According to ωB97M-V/SMD//B3LYP-D4, HBr-induced splitting of MoO2(OH)-OMoO2OH (MoO3 model cluster) at its Mo–O bond under aqueous conditions (3 further explicit waters, etchant at 1 mol/L, its parts already together, a path on which the metal first binds the new group) (remark: this method missed its lab check; the vibrations don't confirm a saddle; the metal has fewer neighbors than in many solids, so may react far more easily than its film; the metal may hold too few waters; ωB97M-V's barriers on metals are below measured ones; forms with a further bridge, which can be much lower, were left out) has a gas-phase electronic part of the Gibbs energy barrier at 25 °C of 20.8 kJ/mol, a continuum solvation part of the Gibbs energy barrier at 25 °C of 17.7 kJ/mol, a zero-point part of the Gibbs energy barrier at 25 °C of 0.6 kJ/mol and an entropic (-TΔS) part of the Gibbs energy barrier at 25 °C of 8.1 kJ/mol. According to ωB97M-V/SMD//B3LYP-D4, the aqueous cleavage of the Ta-N bond of TaO(OH)2-NHTaO(OH)2 (a cluster model of the oxidised surface of a nitride of Ta) by acid hydrolysis with H3O⁺ (3 further explicit waters, etchant at 1 mol/L, hydrolysis) (remark: this method missed its lab check; the metal has fewer neighbors than in many solids, so may react far more easily than its film; the metal may hold too few waters; ωB97M-V's barriers on metals are below measured ones; forms with a further bridge, which can be much lower, were left out) has a gas-phase electronic part of the Gibbs energy barrier at 25 °C of 66.6 kJ/mol, a continuum solvation part of the Gibbs energy barrier at 25 °C of -21.8 kJ/mol, a zero-point part of the Gibbs energy barrier at 25 °C of 2.0 kJ/mol, a thermal enthalpy part of the Gibbs energy barrier at 25 °C of -2.2 kJ/mol and an entropic (-TΔS) part of the Gibbs energy barrier at 25 °C of 4.2 kJ/mol.